crystal; symmetry; system; method; remark; result
InGaAlSb₃; P3m1, No. 156; -; GGA-PBE; doubtful; "stiffness matrix element C44 22.37 GPa; Poisson's ratio (Voigt–Reuss–Hill average) 0.267; empirical Vickers hardness estimate 3.585 GPa; polycrystalline P-wave velocity 3.895 km/s; transverse sound velocity vt of the polycrystalline aggregate 2.195 km/s; θD from elastic constants 228.1 K"
SnHfO₄; P-42₁m, No. 113; -; SevenNet-l3i5 (machine-learned potential); -; "stiffness matrix element C44 88.03 GPa; Poisson's ratio (Voigt–Reuss–Hill average) 0.304"
L12 Pt₃Al; -; same cell size and shape as Pt₃In; GGA-PBEsol; -; "stiffness matrix element C44 79.90 GPa; Poisson's ratio (Voigt–Reuss–Hill average) 0.303; polycrystalline P-wave velocity 3.923 km/s; transverse sound velocity vt of the polycrystalline aggregate 2.084 km/s; θD from elastic constants 275.6 K"
Ti₃Si₃N₈; P-6, No. 174; -; PET-OMAD-S+D3(BJ) (machine-learned potential); -; "stiffness matrix element C44 44.02 GPa; Poisson's ratio (Voigt–Reuss–Hill average) 0.377; polycrystalline P-wave velocity 8.401 km/s; transverse sound velocity vt of the polycrystalline aggregate 3.733 km/s; θD from elastic constants 550.1 K"